HSE12 predicts that W3Ga [Pm-3n] has a theoretical band gap of 0.00 eV.
DFT (r2SCAN) predicts that half-Heusler TiIrAs [F-43m] has a theoretical band gap of 1.12 eV.
PBEsol+SOC gives ScNbRu4 [F-43m] (on the lattice of ScNbCo4) a theoretical band gap of 0.00 eV.
BLYP gives PtPd [P6_3/mmc] a theoretical band gap of 0.00 eV.
DFT (r2SCAN) gives Zr2AgIn [Cmmm] a theoretical band gap of 0.00 eV.
hybrid DFT (HSE06) predicts that PrMn2SiGe [Cmcm] has a theoretical band gap of 0.00 eV.
HISS+SOC predicts that kesterite-type CZTSe has a theoretical band gap of 1.09 eV. When Cu2ZnSnSe4 (I-4) is measured, the band gap is 1.0 eV (tetragonal).
hybrid DFT (HSE06) gives KAgZn3O4 [Cm] a theoretical band gap of 1.81 eV.